Compound, Case, Functional, Remark, log10 of an upper bound on the high-pressure rate constant in s⁻¹ at 200 °C, log10 of an upper bound on the high-pressure rate constant in s⁻¹ at 300 °C, log10 of an upper bound on the high-pressure rate constant in s⁻¹ at 400 °C
the gas-phase reaction SiCl3(OSiH3) → SiCl2(OSiH3) + Cl, -, a collision-limit estimate on CCSD(T)//PBE0-D3(BJ), not checked against measurements, -33.8, -24.8, -18.6
gas-phase reaction InH2(vinyl) → InH2 + vinyl, -, a collision-limit estimate on ωB97M(2)//PBE0-D3(BJ), not checked against measurements, -16.0, -10.1, -5.9
gas-phase reaction SiH3(OSiH3) → SiH3 + OSiH3, -, a collision-limit estimate on ωB97M-V//PBE0-D3(BJ), not checked against measurements, -40.6, -30.3, -23.0
the gas-phase reaction ScCl3(NHMe2) → ScCl3 + HNMe2, -, a collision-limit estimate on CCSD(T)//PBE0-D3(BJ), not checked against measurements, -2.4, 1.2, 3.7
gas-phase reaction Mg(SH)2 → Mg(SH) + SH, -, a collision-limit estimate on ωB97M(2)//PBE0-D3(BJ), not checked against measurements, -20.3, -13.8, -9.2
gas-phase reaction Fe(vtms)(CO)4 → Fe(CO)4 + SiMe3(vinyl), vtms: vinyltrimethylsilane, a collision-limit estimate on ωB97M(2)//PBE0-D3(BJ), not checked against measurements; far from the other functionals; a ground state's spin is unsure, -4.0, 0.4, 3.5
gas-phase reaction TaHF4 → TaF4 + H, -, a collision-limit estimate on ωB97M(2)//PBE0-D3(BJ), not checked against measurements, -15.2, -9.6, -5.7
the gas-phase reaction VCl3(NMe2) → VCl3 + NMe2, -, a collision-limit estimate on ωB97M(2)//PBE0-D3(BJ), not checked against measurements, -13.6, -7.9, -3.9